Simulation summary

At the DD-PBE0 on HSE06 geometries level, the Fe_Ga–Ge_Ga center in wurtzite gallium(III) nitride (charge 0, spin 2, about C1 symmetry, nucleus: Ga with 4 N at 1.90 to 2.00 Å, 3.17 Å from the atom with the most spin) (remark: the isotropic part lacks core polarization) shows an isotropic hyperfine parameter a(⁶⁹Ga) of 8.85 MHz and a Ga-69 dipolar hyperfine constant A_dip (A∥ = A_iso + 2A_dip) of 0.56 MHz.
According to DD-r2SCAN, Y on Zr's site next to interstitial H in monoclinic ZrO2 in P21/c (in its lowest form at each charge) (remark: not checked against measurements) has a V_rel (q = 0) of 6.1 Å^3, a dE_f/dε for biaxial strain in the (001) plane, tension positive, q = 0 of -156 meV/% and a slope of defect formation energy vs. axial tensile strain, uniaxial stress in the [100] direction, q = 0 of -39 meV/%.
At the HISS level, the In_Hf–Nb_Hf center in monoclinic hafnia (μ_tot(q = -1) = 1 μB, μ_tot(q = -2) = 2 μB, q = -1 in a metastable atomic configuration) (remark: the pair isn't bound at some charges; the host also self-traps holes; such values missed their lab check) shows a vertical transition energy for radiative hole capture, initial charge state -2 of 4.29 eV and an E_abs for hole photoemission to the valence band from q = -1 (vertical) of 6.29 eV.
According to PBEsol, the band of the antisymmetric Si-O stretch of O bonded to two Si (one mode per cell) at the reacting site before the step O-SiMe3* + InMe3 → O-InMe2* + SiMe4 (earlier: SiMe3(NMe2) binds at O-H and loses NMe2 as HNMe2) on α-cristobalite SiO2(101) surface with 4.9 single silanol groups per nm² (1.6 nm² per periodic cell) (remark: not checked against measurements; rough, from few k-points) has a total in-plane IR intensity per cell (both components added) of 10 km/mol.
According to PBE0-D3(BJ) on r2SCAN+rVV10 geometries, the reaction In-O + HBr → In-Br + H-O of one molecule with one In-O bond in InGaZnO4 with an amorphous structure (mean from a sample of 3 typical bonds) (remark: the same calculation in r2SCAN+rVV10 missed its lab check on reaction energies; a learned potential made the glass; the search is unsure in glasses with a metal; at some sites the attacked bond doesn't fully break) has an E(product) − E(empty glass) − E(free molecule) of 1.46 eV.
According to r2SCAN+rVV10//rev-vdW-DF2, NH2 adsorbed on Ir(211) precovered with 1.6 acac per nm² (1.82 nm² cell, acac: acetylacetonate) (remark: the same calculation in rev-vdW-DF2 missed its lab check on clean surfaces; the layer has a lower arrangement that the search missed; the search may have missed a lower arrangement of the layer; the clean surface's cell may differ in width) has a ΔE_ads relative to the clean surface (positive = weaker adsorption) of 0.16 eV.
According to HSE06, an O vacancy near the interface of amorphous La2O3 on amorphous HfO2 (0.5 Å into the amorphous La2O3 from interface 1, at a site bonded to 1 Hf + 3 La, Fermi level at the VBM of amorphous La2O3, against O2 molecules) (remark: one site in one model; a lower structure may be missing; not checked against measurements) has a defect formation energy in charge state +2 of -0.61 eV.
According to r2SCAN+rVV10, a bilayer of MoSSe (S-Mo-Se from the bottom) on MoSSe (Se-Mo-S from the bottom) in AbA AbA stacking (biaxially strained by +4%, stacking written from the bottom layer up, anion sites capitalized) (remark: not checked against measurements) has an E − E(AbA BcB) of 85.15 meV per unit cell and a van der Waals gap (distance between facing atomic planes) of 3.695 Å.
According to r2SCAN on r2SCAN+rVV10 geometries, a C atom (in C3H9Si; bonded to 3 H and Si; one of 3 alike) of reacted SiMe3Cl (split into C3H9Si (on O) and Cl (on Ga)) on clean β-Ga2O3(010) slab (θ = 0.73 nm⁻²) (remark: the surface is metastable, as it has a lower form; other products may be lower) has a Bader effective charge of carbon in the ground state of -0.74 e, a Bader charge of C with the core hole (hole charge included) of -1.42 e, a screening electrons gained by the adsorbate with the core hole (Bader count, which overstates charge transfer) of 0.13 and a spread of initial-state C 1s binding-energy shifts over like sites (maximum minus minimum) of 0.27 eV.
At the r2SCAN+rVV10//rev-vdW-DF2 level, iodine loss from adsorbed SiFI3 (SiFI3* → SiFI2* + I*) on the Mo/Si-terminated (110) slab of tetragonal MoSi2 (remark: not checked against measurements) shows a reaction energy E_rxn, non-interacting separate adsorbates of -0.70 eV.
At the transition-state theory on ωB97M-V//r2SCAN+rVV10 level, the reaction C2H4(g) → C2H4* (addition to dangling bonds; one C atom bonds to the bare site) at a bare C atom on otherwise hydrogen-terminated diamond(110) (neighbouring C capped by H, 1.07 nm² simulation cell) (remark: r2SCAN+rVV10 missed its lab check on barriers) shows a log10 of the reaction rate per free site in s⁻¹ from the gas at 1 Torr and 700 °C of -0.8, a log10 of the reaction rate per free site in s⁻¹ from the gas at 1 Torr and 900 °C of -0.2 and a log10 of the reaction rate per free site in s⁻¹ from the gas at 1 Torr and 1100 °C of 0.2.
According to r²SCAN, nickel impurity at the (10-13)[1-210] symmetric tilt boundary in hexagonal close-packed ruthenium (solute concentration at the boundary of 1 atom/0.67 nm²) (remark: only its sign was checked against measurements; the host has moments that may be an artifact) has a change in ideal work of separation per segregant atom, Rice-Wang thermodynamic model, segregant at its most favourable site on either fracture surface (negative if embrittling) of -0.34 eV and a change in work of separation per area, solute in the most favourable surface site on either side of the fracture of -0.08 J m⁻².
According to ωB97X-D3(BJ), the product complex of the gas-phase ligand exchange Ti(CH3)Cl3 + Al(C2H5)3 → Ti(C2H5)Cl3 + Al(C2H5)2(CH3) (singlet) has a titanium–carbon distance for the bond that the reaction cleaves of 5.29 Å, a titanium-carbon bond order from Mayer analysis for the bond that the reaction breaks of 0.00, an aluminum–carbon distance for the bond that the reaction cleaves of 4.10 Å, an aluminum-carbon bond order from Mayer analysis for the bond that the reaction breaks of 0.00, a Ti-C bond distance (bond that forms during the reaction) of 2.00 Å and a Mayer bond order (MBO) of the Ti–C bond created during the reaction of 1.17.
According to RPBE on rescaled PBEsol geometries, a free-standing 0.79 nm thick (0001) film of Co in P63/mmc (4 atomic layers, with 9.6 F atoms/nm² adsorbed in an ordered layer on the top face) (remark: this method missed its lab check on elements' work functions) has an average work function of the top and bottom surfaces of 5.33 eV.
According to PBEsol ΔSCF on r2SCAN+rVV10 geometries, a Br atom (bonded to Ti of the surface) of reacted SiBr4 (split into Br3Si (on Ti) and Br (on Ti)) on pristine TiN(100) (θ = 0.86 nm⁻²) (remark: its lab check passed, but had no case like this; other products may be lower) has a Br 3d5/2 core-level binding energy (CLBE, Fermi-level reference, aligned to one measured peak) of 68.31 eV.
According to RPBE on r2SCAN+rVV10 geometries, a polar Pca2_1 Hf0.5Zr0.5O2(001) slab between the (110) faces of two tungsten electrodes shorted together (8 cation planes thick, ordered alloy, bcc W strained to fit the film, single domain, polarization counted from cubic fluorite, with Ge in place of all the outermost cations at its top interface, at the bottom electrode) (remark: the same calculation in r2SCAN+rVV10 missed its lab check; an interface reacted; includes any change in the interface's bonding) has a ferroelectric modulation of the electron barrier height (polarisation away from minus towards the electrode) of -0.54 eV.
According to PBEsol, the band of the As-H stretch of AsH2 bonded to Si (the higher in wavenumber of 2 such; one mode per cell) at the reacting site after the step AsH3(g) → AsH2* + H* (at the two atoms of one dimer (bare Si and bare Sn)) on pristine Si(001)(2×1) (2.4 nm² per periodic cell) (remark: the product may have lower forms) has a harmonic wavenumber of 2068 cm⁻¹.
At the r2SCAN+rVV10//rev-vdW-DF2 level, the reaction SiHCH2CHCH2* → CH2CHCH2* + SiH* on Co/Si-terminated CoSi2(110) (remark: not checked against measurements; the surface itself rearranges) shows a reaction energy E_rxn, non-interacting separate adsorbates of -0.27 eV.
At the r2SCAN+rVV10 level, non-polar o-HfO2 (Pbcn) containing La on 6.25% of the cation sites, charge-balancing vacancies on 1.56% of the O sites and excess uncompensated vacancies on 3.12% of the O sites (relaxed lattice parameters and positions (zero stress), one Hf30La2O61 SQS, no configurational averaging) (remark: not checked against measurements; an electronic state is unsure) shows a pseudocubic short-axis length of 4.955 Å, an intermediate pseudo-cubic cell parameter of 5.208 Å and a largest pseudocubic lattice parameter of 5.672 Å.
According to r²SCAN, the H_i–H_i center in beta-silicon nitride (μ_tot(q = -1) = 1 μB, μ_tot(q = -2) = 0 μB, q = -2 in a metastable atomic configuration) (remark: one charge is never the lowest (negative U); the pair isn't bound at some charges; from an extrapolated curve; such values missed their lab check) has a relaxation energy in charge state -2, from the equilibrium geometry of charge state -1 of 1.46 eV and a Huang–Rhys factor in charge state -2, starting from the geometry of charge state -1 of 26.
According to LAK on r2SCAN geometries, an O atom (bonded to 1 Ga and 3 Zn; 3.99 Å from the defect) at interstitial H (charge -1; as a hydroxyl; nearest metals Zn at 2.5 Å, Zn at 2.6 Å, Zn at 2.7 Å, Zn at 2.8 Å and Zn at 2.9 Å) in amorphous Ga-Zn oxide (Ga:Zn = 1:5) (remark: such values missed their lab check; a learned potential made the glass; metals trap two of the electrons, and in HSE06 such forms are almost never as stable as charge +1; includes a lasting rearrangement of the glass) has a nuclear quadrupole coupling constant C_Q of ¹⁷O of -2.36 MHz.
According to G0W0@ωB97X-D3(BJ)//ωB97X-D3(BJ), gaseous RuMe(CO) (name: carbonyl(methyl)ruthenium) (remark: not checked against measurements) has a BE of occupied level 7 (levels counted from the highest, degeneracies grouped) of 10.3 eV, a BE of occupied level 8 (levels counted from the highest, degeneracies grouped) of 13.6 eV, a BE of occupied level 9 (levels counted from the highest, degeneracies grouped) of 13.7 eV, a BE of occupied level 10 (levels counted from the highest, degeneracies grouped) of 14.8 eV, a BE of occupied level 11 (levels counted from the highest, degeneracies grouped) of 14.8 eV and a BE of occupied level 12 (levels counted from the highest, degeneracies grouped) of 18.0 eV.
At the r2SCAN on HSE06 geometries level, the point defect Rh_Al in alpha-aluminum oxide in R-3c (charge -1, spin 1/2, about C1 symmetry, nucleus: Rh with 6 O at 2.03 to 2.21 Å, part of the defect and with the most spin) shows a Voronoi spin population of the atom of 0.767 electrons.
According to PBEsol on HSE06 geometries, the Al_Ge–v_O center in rutile germania in P42/mnm (charge 0, spin 1/2, about C2v symmetry, nucleus: Ge with 6 O at 1.86 to 1.93 Å, 3.41 Å from the atom with the most spin) (remark: this charge is never the stable one) has a ⁷³Ge quadrupolar coupling constant of 12.6 MHz and a Voronoi spin population of the atom of 0.021 electrons.
According to PBEsol ΔSCF on HSE06 geometries, an O atom (bonded to 3 Al at 1.77 to 1.98 Å; 2.1 Å from the defect's centre; 4.7 Å into the amorphous Al2O3 from the interface) at an O vacancy (charge +2; 4.3 Å into the amorphous Al2O3 from the interface) in a stack of amorphous InGaZnO4 with an amorphous Al2O3 overlayer (remark: atoms' shifts narrowly missed their lab check; one small model of the interface; includes a wider rearrangement of the stack) has an O 1s BE shift vs. the same atom without the defect of 1.24 eV, an O 1s ΔBE, initial-state part (with defect minus without, same atom) of 1.46 eV and a final-state (screening) contribution to the O 1s binding energy shift relative to the same atom in the defect-free structure of -0.22 eV.
At the r²SCAN level, HfO2 (Pca2₁) doped with Ce at 12.5% of the cation sublattice ((111) film, -2% biaxial strain, Hf28Ce4O64 SQS cell, homogeneous polarization switching via the tetragonal phase) (remark: the same calculation in r2SCAN+rVV10 missed its lab check; the tetragonal structure is distorted; real films switch at far lower fields) shows a homogeneous-switching coercive field from the path's steepest slope, forward of 19.1 MV/cm and a backward intrinsic coercive field (maximum-slope estimate from the switching path) of 12.0 MV/cm.
At the HSE06 on r2SCAN geometries level, N_Te substitutional defect at a 30° Shockley partial with Te core in cadmium telluride (CdTe) in F-43m (b = 1/6⟨112⟩, ξ ∥ ⟨110⟩, slip plane (111), lowest-energy core configuration found, one defect every 18.5 Å along the line) (remark: not checked against measurements; includes the potential of a charged line, which depends on the cell) shows a core-site defect level (+1/-1) above bulk Ev of 1.16 eV.
At the RPBE//rev-vdW-DF2 level, the reaction Rh(cod)(Cp)* → Rh(cyclo[CCHCHCHCH])(cod)* + H* on Rh(111) precovered with 7.6 O per nm² (1.57 nm² cell, cod: 1,5-cyclooctadiene) (remark: the layer has a lower arrangement that the search missed; the layer rearranges into a higher form than its reference, and a lower one may exist; the search may have missed a lower arrangement of the layer) shows a TS energy shift, covered minus clean surface, gas-referenced of 0.27 eV.
At the r2SCAN on r2SCAN+rVV10 geometries level, a surface As atom (bonded to 3 Ga, and to Si of the adsorbate; 0.3 Å below the adsorbate-free surface's top heavy atom) beside the adsorbed product of the step SiH3(NiPr2) → SiH3* + NiPr2* on bare GaAs(110) (coverage 0.74 per nm²) (remark: the product may have lower forms) shows a Bader effective charge of arsenic in the ground state of -0.92 e and a Bader charge of As with the core hole (hole charge included) of -0.94 e.
According to r2SCAN molecular dynamics, one impact of a neutral 15 eV Ar atom on clean Ge(100)-p(2×2) with buckled dimers (normal incidence, b = 1.00 Å and 1.57 Å to Ge atoms at 1.6 Å and 3.0 Å below the top respectively, Ts = 0 K, depth counted from the highest atom of the host, positive below) (remark: one trajectory, not a mean) has a kinetic energy of the substrate at t = 1.3 fs of 0.00 eV, a kinetic energy of the substrate at t = 8.9 fs of 0.00 eV, a kinetic energy of the substrate at t = 16.6 fs of 0.00 eV, a kinetic energy of the substrate at t = 24.4 fs of 0.02 eV, a kinetic energy of the substrate at t = 33 fs of 0.32 eV and a kinetic energy of the substrate at t = 39.2 fs of 1.33 eV.
At the r²SCAN level, a Ga atom (bonded to 4 O at 1.83 to 2.05 Å) in amorphous gallium-zinc oxide (1:2 Ga:Zn) (melt-quench model no. 7, without defects) (remark: such values missed their lab check; a learned potential made the glass) shows a gallium-71 quadrupolar coupling C_Q of 26.8 MHz and an EFG asymmetry parameter η of 0.32.
According to rev-vdW-DF2, the reaction Rh(PF3)* → Rh* + PF3* on Al/Rh-terminated RhAl(110) precovered with 7.9 P per nm² (slab cell with a surface area of 1.01 nm²) (remark: this method missed its lab check on clean surfaces' barriers; the layer has a lower arrangement that the search missed; the surface itself rearranges; counts from the reactant's rearranged layer; the top may be too high, as its layer is in a higher form than the reactant's; the search may have missed a lower arrangement of the layer; the barrier may be too low, as DFT didn't follow the whole path; it binds differently on the clean surface) has a TS energy shift, covered minus clean surface, gas-referenced of -0.49 eV.